Calculated properties

Calculations on Y4Co4InGa (space group No. 5) with r2SCAN meta-GGA yield a mean atomic volume of 19.2 Å³/atom.